Computed values

Task: estimate the DFT (PBEsol) result for the Ni-Sn compound NiSn in P6/mmm.
Answer: lowest optical phonon at the zone centre (negative if imaginary) 79.95 cm⁻¹

Task: estimate the HSE06 hybrid DFT result for HfAg2 in P4/nmm (at 5 GPa).
Answer: computed band gap 0.00 eV